{"compound": "PbCd3Se2S2", "space_group": "C2", "method": "PBEsol", "shortest distance from Cd to its first shell of neighbours [Å]": 2.511, "longest distance from Cd to its first shell of neighbours [Å]": 2.676}
{"compound": "Cs2CaCd2Se4", "space_group": "C2/m", "method": "r²SCAN", "shortest distance from Cd to its first shell of neighbours [Å]": 2.583, "longest distance from Cd to its first shell of neighbours [Å]": 2.779}
{"compound": "Ca2CdIBr5", "space_group": "Cm", "method": "r2SCAN+D3(BJ)", "shortest distance from Cd to its first shell of neighbours [Å]": 2.820, "longest distance from Cd to its first shell of neighbours [Å]": 2.950}
{"compound": "ordered Zn1.5Cd0.5OS", "space_group": "C2", "method": "r²SCAN", "shortest distance from Cd to its first shell of neighbours [Å]": 2.221, "longest distance from Cd to its first shell of neighbours [Å]": 2.509}
{"compound": "ordered Zn0.5Cd0.25Hg0.25S0.75Se0.25", "space_group": "Pm", "method": "HSE06", "shortest distance from Cd to its first shell of neighbours [Å]": 2.548, "longest distance from Cd to its first shell of neighbours [Å]": 2.568}
{"compound": "MgCdZn2S4", "space_group": "Cm", "method": "r²SCAN", "shortest distance from Cd to its first shell of neighbours [Å]": 2.518, "longest distance from Cd to its first shell of neighbours [Å]": 2.534}
{"compound": "Mg2Cd2Hg2TeS5", "space_group": "C2", "method": "HSE06", "shortest distance from Cd to its first shell of neighbours [Å]": 2.531, "longest distance from Cd to its first shell of neighbours [Å]": 2.577}